Simulation summary

[r2SCAN with independent particles and r2SCAN's gap, at long wavelengths] BiInCs2H2 [Imm2], gap: own, wavelength: 589, thickness: 500: index of refraction n(λ → ∞) at the independent-particle level = 2.60, static birefringence Δn (IPA) = 0.637
[DFT-r2SCAN] Al3MoB8 [Fmmm]: volume = 8.5 Å³/atom
[DFT-HSE06] AgRb2AsCl6 [Fm-3m]: calculated direct band gap = 3.22 eV
[DFT-PBEsol] PdZr2 [I4/mcm]: formation energy from the elements = -0.49 eV/atom
[r2SCAN+rVV10 with independent particles and r2SCAN+rVV10's gap] Ge2As2Te [Cc]: independent-particle electronic dielectric constant = 16.96, polarization-dependent absorption edge shift = 0.06 eV
[DFT-r2SCAN] Sr2GeTe [Cmcm]: mass per unit volume = 4.63 g/cm^3, energy relative to competing phases = 55 meV per atom, cohesion energy = 3.76 eV/atom, density of states at the Fermi level = 0.10 per eV per atom
[r2SCAN+rVV10] TiSiTe [I4/mmm]: mass per unit volume = 5.48 g/cm^3, energy relative to competing phases = 102 meV per atom, cohesion energy = 4.68 eV/atom, density of states at the Fermi level = 0.16 per eV per atom
[DFT-HSE06] PbICl3 [C2/m]: calculated electronic band gap = 2.49 eV
[DFT-r2SCAN] Mo2BH [Cmcm]: mass per unit volume = 8.80 g/cm^3, cohesion energy = 5.15 eV/atom, density of states at the Fermi level = 0.425 per eV per atom
[DFT-r2SCAN] lithium fluoride [P6_3/mmc]: mass per unit volume = 2.31 g/cm^3, energy relative to competing phases = 25 meV per atom, cohesion energy = 4.37 eV/atom [measured: LiF (Fm-3m): cohesive energy = 849 kJ/mol, or 4.4 eV per atom (298 K, enthalpy of atomization at 25 C); LiF (rock-salt, Fm-3m): density = 2.6 g/cm³]
[r2SCAN+rVV10] BaNi2P4 [I4/mmm]: largest principal plasma frequency = 3.71 eV, maximum-to-median ratio of the three principal plasma frequencies = 1.0
[DFT-r2SCAN] CsY3S4 [R-3m]: formation energy from the elements = -2.19 eV/atom